Calculated properties

CNOF$_5$ (No. 6)
functional: the Bethe-Salpeter equation for an X-ray absorption spectrum (on r²SCAN's bands)
BSE absorption cross-section at the first N K-edge peak: 8.198 Mb

(HF)$_3$(NF$_3$) (No. 148)
functional: the Bethe-Salpeter equation for an X-ray absorption spectrum (on r²SCAN's bands)
BSE absorption cross-section at the first N K-edge peak: 25.127 Mb